Relaxed structures from a DFT study of a Ga vacancy near the interface of SiO2 on GaN(1-100)

They can include metastable forms and reference structures, such as a clean host or a free molecule. Learned potentials proposed many of the starting structures, and made any amorphous part.

A periodic cell (Ga79H4N80O70Si35, charge -3), relaxed in r2SCAN:
268
Lattice="12.7344 0 0 0 10.3688 0 -0.7418 0.9081 25.2844" pbc="T T T"
N 10.894 4.698 0.381
Ga 10.913 2.727 0.6
N 7.697 4.608 0.648
N 1.437 4.754 0.585
N 4.591 4.84 0.627
Ga 1.391 8.033 0.63
N 10.855 9.876 0.641
N 1.481 10.024 0.593
Ga 1.398 2.812 0.699
Ga 10.936 7.916 0.673
Ga 7.756 8 0.716
Ga 4.607 2.883 0.827
Ga 4.56 8.05 0.829
N 4.631 10.011 0.835
N 7.7 9.974 0.904
Ga 7.765 2.714 0.972
Ga 12.526 0.232 1.513
N 12.514 2.163 1.549
Ga 12.513 5.398 1.486
Ga 9.359 5.346 1.601
Ga 2.957 5.457 1.61
N 9.345 7.304 1.623
N 12.56 7.368 1.571
Ga 9.355 0.201 1.746
Ga 2.989 0.284 1.708
N 9.427 2.129 1.719
N 2.987 2.233 1.69
Ga 6.197 5.403 1.683
N 2.929 7.41 1.674
N 6.167 7.356 1.694
N 6.129 2.205 1.844
Ga 6.163 0.266 1.855
N -0.038 4.698 3.2
N 9.172 4.686 3.313
Ga 12.496 2.862 3.415
N 2.996 4.812 3.448
Ga 12.496 7.952 3.447
N 12.554 9.963 3.359
Ga 2.953 2.868 3.516
Ga 9.406 2.858 3.531
N 6.131 4.801 3.517
Ga 9.405 7.906 3.502
Ga 2.936 8.007 3.513
Ga 6.176 7.982 3.539
N 9.333 9.916 3.525
N 2.974 9.968 3.504
Ga 6.172 2.86 3.625
N 6.149 9.935 3.619
Ga 1.279 5.404 4.31
Ga 1.345 0.241 4.364
Ga 10.967 0.168 4.383
N 10.972 2.137 4.418
N 1.366 2.18 4.392
Ga 4.545 5.437 4.404
Ga 7.83 5.396 4.378
N 7.762 7.35 4.432
N 1.368 7.364 4.417
N 4.545 7.386 4.436
N 10.974 7.515 4.403
Ga 4.543 0.244 4.457
Ga 7.783 0.218 4.456
N 4.541 2.194 4.461
N 7.776 2.161 4.465
Ga 1.351 2.83 6.207
Ga 10.944 2.854 6.221
N 1.366 4.781 6.199
Ga 1.357 7.995 6.238
Ga 10.958 7.962 6.194
N 1.37 9.952 6.22
Ga 4.552 2.837 6.268
Ga 7.779 2.824 6.266
N 4.555 4.79 6.259
N 7.753 4.773 6.251
Ga 4.546 8.009 6.266
Ga 7.773 7.987 6.252
N 7.755 9.94 6.291
N 4.545 9.961 6.285
N 10.949 9.956 6.263
N 10.933 4.696 6.428
Ga 2.934 5.423 7.125
Ga 6.172 5.418 7.141
Ga 9.386 5.398 7.131
Ga 12.484 5.404 7.119
Ga 2.939 10.604 7.149
Ga 12.523 10.594 7.15
N -0.198 2.161 7.169
N 2.952 2.188 7.155
N 6.158 2.188 7.176
N 9.341 2.161 7.199
N -0.189 7.364 7.225
N 2.953 7.377 7.215
N 6.145 7.37 7.181
N 9.36 7.36 7.177
Ga 6.156 10.602 7.153
Ga 9.368 10.594 7.154
Ga -0.227 2.848 8.955
Ga 2.954 2.836 8.957
Ga 6.166 2.838 8.984
Ga 9.344 2.844 8.996
N -0.194 4.792 9.045
N 2.954 4.793 8.988
N 6.162 4.79 9.011
Ga -0.185 8.003 9.04
Ga 2.952 8.02 9.048
Ga 6.143 8.013 8.998
Ga 9.368 8.003 8.974
N -0.203 9.953 9.01
N 2.954 9.966 9
N 6.142 9.963 8.997
N 9.348 9.959 9.013
N 9.323 4.783 9.053
N 1.369 2.175 9.871
N 4.561 2.184 9.874
N 10.933 2.197 9.945
Ga 4.554 5.439 9.87
Ga 7.758 5.406 9.941
Ga 10.929 5.399 9.929
Ga 1.373 5.452 9.918
N 7.755 7.36 9.88
Ga 1.373 10.582 9.926
Ga 4.547 10.594 9.898
Ga 7.739 10.624 9.868
Ga 10.944 10.608 9.896
N 7.737 2.207 9.964
N 4.547 7.39 9.995
N 10.951 7.359 9.962
N 1.407 7.398 10.101
Ga 1.375 2.875 11.629
Ga 7.769 8.038 11.644
Ga 4.546 2.852 11.653
N 1.368 4.837 11.75
N 4.558 4.809 11.694
N 4.527 9.962 11.737
N 7.716 9.983 11.688
N 10.945 9.955 11.735
Ga 7.714 2.838 11.8
Ga 10.937 2.852 11.759
N 7.774 4.779 11.828
N 10.905 4.798 11.821
Ga 4.573 8.027 11.838
Ga 10.951 8.005 11.758
N 1.385 9.937 11.771
Ga 1.403 8.014 11.996
N 2.949 2.234 12.532
N -0.165 2.151 12.621
N 9.336 2.151 12.648
N 6.246 7.341 12.632
Ga 9.323 10.588 12.588
N 6.083 2.147 12.726
Ga -0.219 5.368 12.75
Ga 2.984 5.413 12.667
Ga 6.141 5.381 12.661
N 9.318 7.425 12.664
Ga -0.207 10.548 12.687
Ga 2.957 10.619 12.717
Ga 6.13 10.552 12.662
Ga 9.34 5.439 12.802
N -0.246 7.326 12.918
N 3.107 7.371 13.131
H 9.365 2.43 13.63
Si 0.036 2.766 14.24
Si 2.896 2.865 14.168
O 5.973 4.418 14.207
O 2.899 4.452 14.182
O 6.093 9.554 14.206
O 9.171 9.785 14.2
H 2.884 10.304 14.2
Si 5.75 2.841 14.318
O -0.193 4.348 14.274
Si 6.374 7.981 14.265
Si 9.22 8.189 14.257
O -0.231 9.625 14.283
Si 12.148 8.082 14.507
O 9.452 5.041 14.599
O 1.506 2.311 14.798
O 4.273 2.352 14.839
Si 3.634 7.485 14.884
O 7.832 7.619 14.911
O 5.218 7.102 14.985
O 10.605 7.762 14.959
O 11.651 1.929 15.062
O 6.69 2.156 15.412
O 3.666 8.923 15.691
O 0.167 7.392 15.759
O 2.856 6.455 15.861
Si 9.357 4.72 16.164
O 7.9 4.144 16.541
Si 11.367 2.303 16.598
O 10.38 3.549 16.615
Si 7.262 2.704 16.809
O 8.241 1.486 17.145
O 9.618 5.89 17.249
O 0.033 2.724 17.272
Si 3.898 9.173 17.288
O 10.774 1.044 17.42
Si 0.098 7.607 17.372
Si 2.787 6.429 17.488
O 0.405 9.186 17.57
O 2.805 10.312 17.671
O 1.244 6.608 17.944
O 6.251 2.938 18.03
O 3.635 7.722 17.979
O 5.296 9.636 17.992
Si 9.356 1.094 18.203
O 3.414 5.109 18.174
O 11.482 7.315 18.19
Si 1.442 9.999 18.491
Si 10.121 6.553 18.628
Si 0.424 2.514 18.823
O 9.021 10.04 18.808
O 0.818 0.977 19.081
O 1.632 3.483 19.128
O 8.938 7.529 19.13
O 9.398 2.262 19.323
O 4.133 2.807 19.382
Si 3.097 4.036 19.359
Si 5.724 2.567 19.503
Si 5.629 9.854 19.596
O 1.83 9 19.67
O 6.041 1.027 19.829
O 11.934 2.946 19.759
O 10.44 5.614 19.927
Si 8.558 8.912 19.851
O 6.939 8.989 20.044
Si 10.578 2.403 20.434
O 4.304 9.565 20.5
O 6.392 3.441 20.688
O 3.126 4.677 20.826
Si 2.911 8.772 20.835
O 10.875 0.908 20.927
O 3.309 7.229 20.879
O 8.161 5.342 21.114
O 5.469 5.827 21.191
O 9.429 9.099 21.212
Si 9.761 5.104 21.33
O 10.076 3.514 21.477
Si 6.689 4.8 21.524
Si 3.878 5.897 21.544
O 12.071 9.009 21.763
Si 10.718 9.919 21.806
O 2.065 9.155 22.135
O 10.36 5.792 22.684
Si 0.587 9.31 22.804
O 6.688 4.651 23.127
O 3.456 5.821 23.104
O 0.335 10.899 23.101
O 10.534 10.452 23.297
O 2.647 0.888 23.837
O 8.211 11.048 23.82
O 8.26 6.564 23.863
O 5.435 11.087 23.883
O 5.624 6.8 24.042
Si 9.863 6.463 24.113
O 0.555 8.444 24.149
Si 6.89 5.834 24.233
Si 9.743 1.037 24.309
Si 1.115 1.293 24.279
O 10.088 2.601 24.345
O 10.391 7.946 24.341
O 0.817 2.856 24.366
Si 4.049 6.627 24.384
Si 4.039 1.304 24.521
O 3.504 8.116 24.517
H 7.018 8.706 24.487
Si 6.866 1.175 24.566
O 4.072 2.901 24.554
O 6.949 2.748 24.68
H 0.774 5.976 24.9

A periodic cell (Ga79H4N80O70Si35, charge -2, net moment 1 μB), relaxed in r2SCAN:
268
Lattice="12.7344 0 0 0 10.3688 0 -0.7418 0.9081 25.2844" pbc="T T T"
N 10.895 4.699 0.386
Ga 10.912 2.729 0.6
N 1.433 4.753 0.594
N 4.588 4.841 0.628
Ga 1.402 8.036 0.612
N 10.857 9.881 0.642
N 1.478 10.027 0.596
Ga 1.402 2.809 0.695
N 7.699 4.606 0.653
Ga 10.937 7.923 0.655
Ga 7.745 8.004 0.698
Ga 4.606 2.884 0.821
Ga 4.559 8.05 0.823
N 4.631 10.01 0.837
N 7.704 9.976 0.908
Ga 7.76 2.711 0.969
Ga 12.526 0.238 1.502
Ga 12.51 5.399 1.475
N 12.516 2.171 1.561
Ga 9.352 5.342 1.585
Ga 2.96 5.459 1.606
N 9.345 7.306 1.61
N 12.561 7.373 1.562
Ga 9.358 0.205 1.739
Ga 2.991 0.285 1.704
N 9.425 2.134 1.729
N 2.988 2.233 1.689
Ga 6.193 5.404 1.677
N 2.927 7.412 1.676
N 6.168 7.357 1.692
N 6.127 2.204 1.843
Ga 6.161 0.267 1.851
N -0.069 4.742 3.22
N 9.2 4.727 3.326
Ga 12.496 2.887 3.416
N 2.992 4.812 3.446
Ga 12.565 7.972 3.402
N 12.54 9.956 3.369
Ga 2.957 2.865 3.513
Ga 9.403 2.884 3.529
N 6.132 4.799 3.514
Ga 9.332 7.918 3.454
Ga 2.945 8.011 3.51
Ga 6.165 7.985 3.534
N 9.353 9.902 3.53
N 2.971 9.972 3.505
Ga 6.169 2.858 3.622
N 6.153 9.937 3.618
Ga 1.294 5.404 4.316
Ga 1.351 0.249 4.37
Ga 10.968 0.219 4.383
N 1.359 2.19 4.386
N 10.971 2.164 4.417
Ga 4.545 5.434 4.405
Ga 7.818 5.393 4.379
N 1.367 7.369 4.419
N 4.543 7.385 4.436
N 7.758 7.352 4.433
N 10.969 7.592 4.398
Ga 4.544 0.246 4.459
Ga 7.782 0.222 4.458
N 4.541 2.195 4.461
N 7.784 2.165 4.458
Ga 1.353 2.833 6.21
Ga 10.945 2.884 6.221
N 1.367 4.785 6.198
N 7.755 4.776 6.248
Ga 1.366 8.004 6.246
N 10.952 9.946 6.241
N 1.37 9.96 6.218
Ga 4.553 2.838 6.271
Ga 7.779 2.825 6.267
N 4.556 4.791 6.256
Ga 4.547 8.011 6.27
Ga 7.765 7.995 6.258
Ga 10.959 7.976 6.276
N 7.759 9.945 6.287
N 4.546 9.962 6.283
N 10.934 4.745 6.386
Ga 2.939 5.423 7.131
Ga 6.171 5.417 7.146
Ga 9.379 5.396 7.143
Ga 12.493 5.402 7.133
N -0.207 2.171 7.163
N 2.951 2.19 7.153
N 6.161 2.189 7.173
N 9.353 2.17 7.192
N -0.185 7.368 7.227
N 2.953 7.378 7.212
N 6.146 7.371 7.179
N 9.356 7.363 7.179
Ga -0.206 10.602 7.153
Ga 2.943 10.607 7.155
Ga 6.155 10.604 7.158
Ga 9.366 10.601 7.156
Ga -0.226 2.843 8.964
Ga 2.955 2.835 8.961
Ga 6.167 2.838 8.988
Ga 9.345 2.84 9.005
N -0.196 4.791 9.039
N 2.955 4.792 8.985
N 6.163 4.79 9.008
N 9.327 4.782 9.046
Ga 6.142 8.012 9.004
Ga 9.365 8.006 8.99
N -0.205 9.956 9.003
N 2.954 9.966 8.998
N 6.143 9.962 8.994
N 9.351 9.962 9.005
Ga -0.179 8.006 9.058
Ga 2.954 8.02 9.054
N 1.369 2.174 9.869
N 4.562 2.183 9.872
N 10.934 2.196 9.946
Ga 1.374 5.45 9.922
Ga 4.555 5.437 9.874
Ga 7.759 5.403 9.945
Ga 10.929 5.399 9.938
N 7.756 7.358 9.878
Ga 1.375 10.581 9.931
Ga 4.548 10.593 9.903
Ga 7.739 10.623 9.872
Ga 10.945 10.608 9.903
N 7.739 2.206 9.961
N 4.547 7.389 9.992
N 10.952 7.359 9.961
N 1.407 7.397 10.099
Ga 1.376 2.871 11.633
Ga 7.769 8.035 11.649
Ga 4.547 2.849 11.657
N 1.367 4.833 11.746
N 4.558 4.806 11.691
N 4.528 9.959 11.735
N 7.719 9.98 11.684
N 10.946 9.952 11.733
Ga 7.714 2.835 11.805
Ga 10.938 2.849 11.767
N 7.776 4.776 11.823
N 10.905 4.796 11.819
Ga 4.573 8.024 11.843
Ga 10.953 8.002 11.767
N 1.384 9.933 11.769
Ga 1.407 8.012 12.008
N 2.949 2.229 12.53
N -0.164 2.148 12.619
N 9.336 2.148 12.648
N 6.246 7.337 12.629
Ga 9.324 10.585 12.592
N 6.084 2.143 12.723
Ga 2.984 5.41 12.669
Ga 6.141 5.378 12.663
N 9.318 7.422 12.662
Ga -0.205 10.546 12.692
Ga 6.131 10.549 12.664
Ga 2.958 10.615 12.719
Ga -0.218 5.365 12.754
Ga 9.34 5.436 12.807
N -0.245 7.322 12.917
N 3.104 7.368 13.127
H 9.364 2.426 13.631
Si 0.036 2.761 14.244
Si 2.896 2.86 14.169
O 2.897 4.447 14.179
O 5.975 4.413 14.203
O 6.093 9.548 14.202
O 9.17 9.78 14.199
H 2.882 10.292 14.199
Si 5.753 2.837 14.32
O -0.193 4.342 14.272
Si 6.373 7.975 14.266
Si 9.22 8.184 14.26
O -0.229 9.619 14.28
Si 12.149 8.077 14.512
O 9.448 5.035 14.597
O 1.506 2.303 14.795
O 4.274 2.346 14.835
Si 3.633 7.481 14.89
O 7.831 7.612 14.908
O 5.215 7.093 14.977
O 10.605 7.756 14.956
O 11.649 1.921 15.057
O 6.692 2.15 15.41
O 3.67 8.92 15.691
O 0.168 7.384 15.76
O 2.855 6.45 15.862
Si 9.352 4.713 16.164
O 7.895 4.139 16.54
Si 11.362 2.294 16.596
O 10.373 3.538 16.605
Si 7.26 2.698 16.812
O 8.235 1.477 17.148
O 9.618 5.883 17.247
O 0.027 2.72 17.269
Si 3.898 9.172 17.29
O 10.77 1.034 17.414
Si 0.099 7.6 17.375
Si 2.788 6.425 17.491
O 0.405 9.18 17.567
O 2.803 10.31 17.669
O 1.245 6.601 17.946
O 6.248 2.932 18.031
O 3.634 7.72 17.979
O 5.296 9.635 17.994
Si 9.355 1.087 18.201
O 3.419 5.106 18.177
O 11.481 7.309 18.189
Si 1.439 9.996 18.488
Si 10.12 6.548 18.625
Si 0.422 2.511 18.819
O 9.027 10.035 18.814
O 0.811 0.973 19.078
O 1.633 3.479 19.118
O 8.938 7.522 19.132
O 9.401 2.257 19.319
O 4.134 2.803 19.389
Si 3.096 4.03 19.358
Si 5.723 2.562 19.505
Si 5.63 9.851 19.596
O 1.827 9 19.672
O 6.042 1.023 19.836
O 11.937 2.944 19.762
O 10.439 5.608 19.926
Si 8.556 8.906 19.852
O 6.938 8.984 20.046
Si 10.579 2.401 20.431
O 4.305 9.561 20.502
O 6.394 3.437 20.691
O 3.119 4.672 20.826
Si 2.911 8.771 20.831
O 10.873 0.908 20.937
O 3.303 7.226 20.884
O 8.159 5.343 21.124
O 5.466 5.825 21.196
O 9.426 9.093 21.217
Si 9.76 5.097 21.325
O 10.073 3.508 21.479
Si 6.686 4.797 21.522
Si 3.873 5.892 21.538
O 12.069 9.005 21.763
Si 10.715 9.915 21.802
O 2.067 9.156 22.137
O 10.357 5.784 22.687
Si 0.588 9.307 22.794
O 6.687 4.654 23.131
O 3.459 5.815 23.105
O 0.332 10.895 23.104
O 10.536 10.441 23.302
O 2.645 0.887 23.844
O 8.215 11.046 23.824
O 8.261 6.571 23.88
O 5.437 11.083 23.889
Si 9.864 6.46 24.106
O 5.625 6.806 24.06
O 0.553 8.44 24.144
Si 6.889 5.834 24.231
Si 9.748 1.038 24.3
Si 1.112 1.293 24.274
O 10.401 7.939 24.343
O 10.094 2.601 24.351
O 0.811 2.856 24.368
Si 4.046 6.626 24.378
Si 4.04 1.303 24.518
O 3.496 8.114 24.519
H 7.023 8.713 24.472
Si 6.869 1.176 24.563
O 4.076 2.899 24.554
O 6.958 2.748 24.679
H 0.765 5.975 24.908

A periodic cell (Ga79H4N80O70Si35, charge -1), relaxed in r2SCAN:
268
Lattice="12.7344 0 0 0 10.3688 0 -0.7418 0.9081 25.2844" pbc="T T T"
N 10.898 4.638 0.349
Ga 10.932 2.679 0.603
N 7.656 4.483 0.638
N 1.419 4.764 0.58
N 4.567 4.807 0.625
Ga 10.924 7.878 0.617
Ga 1.389 8.042 0.61
N 1.512 10.029 0.592
Ga 1.429 2.819 0.666
Ga 7.724 7.949 0.695
N 10.911 9.842 0.658
Ga 4.621 2.852 0.822
Ga 4.548 8.021 0.829
N 4.662 9.978 0.862
Ga 7.78 2.597 1.006
N 7.782 9.92 0.988
Ga 9.303 5.228 1.39
Ga 12.584 0.272 1.487
N 12.549 2.195 1.549
Ga 12.503 5.41 1.465
N 9.322 7.174 1.496
Ga 2.945 5.459 1.598
N 12.527 7.393 1.57
Ga 3.019 0.283 1.708
N 3 2.233 1.69
Ga 6.165 5.353 1.66
N 6.154 7.306 1.7
N 2.905 7.41 1.676
Ga 9.472 0.069 1.829
N 9.462 2.076 1.82
Ga 6.197 0.205 1.877
N 6.134 2.135 1.854
N 12.595 4.791 3.218
N 9.162 4.921 3.306
Ga 12.544 2.935 3.397
N 2.941 4.834 3.442
Ga 9.316 7.021 3.413
Ga 12.446 8.164 3.353
N 12.625 10.093 3.368
Ga 2.972 2.886 3.511
N 6.055 4.718 3.491
Ga 6.144 7.948 3.535
Ga 2.882 8.021 3.505
N 3.012 9.978 3.51
Ga 6.17 2.776 3.627
Ga 9.45 2.982 3.557
N 9.694 9.702 3.704
N 6.229 9.902 3.655
N 10.507 8.298 4.135
Ga 1.229 5.463 4.299
Ga 1.425 0.311 4.385
N 7.854 2.142 4.446
N 1.381 2.245 4.393
N 11.011 2.293 4.434
Ga 7.618 5.297 4.44
Ga 4.49 5.433 4.404
N 7.679 7.25 4.45
N 1.223 7.442 4.387
N 4.49 7.385 4.428
Ga 4.582 0.229 4.473
Ga 11.125 0.391 4.461
N 4.545 2.178 4.471
Ga 7.879 10.508 4.503
Ga 1.358 2.901 6.215
N 1.332 4.853 6.181
Ga 7.736 7.988 6.246
Ga 1.319 8.064 6.228
Ga 10.857 8.177 6.203
N 1.378 10.018 6.223
Ga 7.779 2.808 6.287
Ga 4.55 2.852 6.276
Ga 10.956 2.962 6.258
N 4.53 4.806 6.252
N 7.722 4.753 6.276
N 10.901 4.826 6.32
Ga 4.516 8.02 6.268
N 7.783 9.947 6.319
N 4.551 9.969 6.291
N 10.991 10.099 6.295
Ga 9.365 5.438 7.14
Ga 2.908 5.46 7.127
Ga 12.447 5.482 7.106
N 9.343 7.412 7.143
N 12.453 7.459 7.137
Ga -0.167 0.318 7.202
Ga 2.952 0.274 7.166
Ga 9.378 0.297 7.195
N 2.946 2.227 7.152
N 6.158 2.194 7.171
N 9.362 2.224 7.206
N -0.195 2.251 7.174
Ga 6.134 5.429 7.167
N 2.906 7.415 7.192
N 6.119 7.383 7.175
Ga 6.154 10.611 7.17
Ga -0.226 2.906 8.979
Ga 2.948 2.871 8.964
Ga 6.159 2.86 8.993
Ga 9.337 2.887 9.024
N 2.935 4.829 8.974
N 6.145 4.812 9.011
N 9.314 4.829 9.031
N -0.22 4.857 9.009
Ga 6.123 8.038 9.005
Ga 9.35 8.044 8.979
Ga -0.215 8.056 9.022
Ga 2.931 8.056 9.046
N -0.202 10.004 9.019
N 2.949 10.002 8.999
N 6.14 9.986 8.999
N 9.351 10 9.016
N 1.363 2.215 9.87
N 4.553 2.211 9.866
N 10.931 2.243 9.947
Ga 7.745 5.436 9.945
Ga 10.914 5.447 9.939
Ga 1.354 5.494 9.911
Ga 4.534 5.467 9.876
N 7.744 7.39 9.864
N 10.933 7.405 9.945
Ga 4.542 10.621 9.91
Ga 7.733 10.653 9.883
Ga 10.944 10.653 9.919
N 7.734 2.237 9.959
N 4.524 7.418 9.981
Ga 1.377 10.62 9.95
N 1.373 7.44 10.067
Ga 1.371 2.907 11.639
Ga 7.759 8.064 11.644
Ga 4.537 2.877 11.656
N 4.545 4.834 11.686
N 1.353 4.87 11.731
N 4.52 9.986 11.735
N 7.713 10.008 11.687
N 10.94 9.989 11.738
Ga 7.704 2.865 11.809
Ga 10.932 2.885 11.776
N 7.765 4.806 11.812
N 10.894 4.832 11.81
Ga 10.942 8.039 11.763
Ga 4.557 8.052 11.842
N 1.379 9.966 11.777
Ga 1.39 8.045 12
N 2.942 2.257 12.529
N -0.169 2.182 12.617
N 9.327 2.181 12.648
N 6.234 7.364 12.614
Ga 9.316 10.617 12.602
N 6.073 2.169 12.708
Ga 2.97 5.441 12.661
Ga 6.13 5.405 12.659
N 9.308 7.45 12.653
Ga -0.212 10.58 12.703
Ga 2.954 10.644 12.729
Ga 6.122 10.574 12.667
Ga -0.229 5.4 12.751
Ga 9.327 5.465 12.806
N -0.258 7.356 12.908
N 3.086 7.395 13.115
H 9.351 2.464 13.63
Si 0.031 2.796 14.244
Si 2.893 2.891 14.17
O 5.98 4.434 14.195
O 2.888 4.478 14.168
O 6.079 9.568 14.199
O 9.158 9.804 14.202
H 2.889 10.322 14.209
Si 5.752 2.859 14.31
O -0.2 4.377 14.265
Si 6.359 7.995 14.258
Si 9.207 8.207 14.257
O -0.241 9.646 14.284
Si 12.137 8.104 14.512
O 9.423 5.026 14.585
O 1.501 2.336 14.793
O 4.274 2.38 14.833
Si 3.617 7.497 14.886
O 7.817 7.628 14.895
O 10.593 7.772 14.946
O 11.64 1.951 15.046
O 5.199 7.106 14.957
O 6.708 2.148 15.368
O 3.66 8.931 15.691
O 0.156 7.408 15.756
O 2.84 6.462 15.854
Si 9.335 4.711 16.157
O 7.889 4.117 16.547
Si 11.355 2.305 16.59
O 10.372 3.555 16.61
Si 7.254 2.671 16.789
O 8.219 1.444 17.134
O 9.586 5.9 17.22
O 0.023 2.72 17.263
Si 3.885 9.171 17.293
O 10.762 1.037 17.394
Si 0.082 7.607 17.375
Si 2.769 6.426 17.484
O 0.387 9.184 17.586
O 2.794 10.309 17.677
O 1.226 6.603 17.939
O 6.209 2.885 17.982
O 3.614 7.719 17.978
O 5.288 9.621 17.996
Si 9.347 1.06 18.181
O 3.396 5.104 18.167
O 11.462 7.302 18.182
Si 1.429 10.004 18.496
Si 10.101 6.537 18.606
Si 0.405 2.518 18.817
O 9.049 10.002 18.796
O 0.81 0.985 19.082
O 1.591 3.509 19.138
O 8.926 7.499 19.15
O 9.377 2.217 19.315
O 4.087 2.768 19.328
Si 3.075 4.017 19.338
Si 5.678 2.538 19.457
Si 5.625 9.834 19.597
O 11.903 2.933 19.746
O 1.814 9.016 19.689
O 6.009 1.014 19.836
Si 8.561 8.895 19.849
O 10.413 5.564 19.887
O 6.946 8.99 20.049
Si 10.557 2.375 20.419
O 4.311 9.518 20.513
O 6.339 3.447 20.624
O 3.156 4.627 20.82
Si 2.906 8.745 20.827
O 3.263 7.189 20.855
O 10.873 0.897 20.952
O 8.134 5.322 21.114
O 5.463 5.845 21.214
O 9.433 9.083 21.219
Si 9.734 5.063 21.284
O 10.037 3.478 21.468
Si 6.657 4.774 21.485
Si 3.862 5.876 21.522
O 12.087 8.992 21.756
Si 10.729 9.895 21.797
O 2.085 9.11 22.157
O 10.34 5.757 22.642
Si 0.602 9.289 22.791
O 6.653 4.565 23.096
O 3.441 5.802 23.093
O 0.376 10.883 23.099
O 10.583 10.401 23.316
O 2.696 0.862 23.859
O 8.238 6.478 23.904
O 8.26 10.948 23.867
O 5.496 11.028 23.958
Si 9.855 6.406 24.061
O 5.622 6.734 24.082
Si 6.859 5.725 24.205
O 0.536 8.433 24.153
Si 9.787 0.989 24.312
Si 1.159 1.282 24.262
O 10.386 7.882 24.315
O 10.114 2.554 24.365
O 0.866 2.847 24.356
Si 4.033 6.591 24.369
Si 4.09 1.269 24.541
O 3.503 8.084 24.527
H 6.931 8.718 24.462
Si 6.936 1.104 24.615
O 4.145 2.865 24.567
O 7.058 2.677 24.704
H 0.754 5.998 24.898
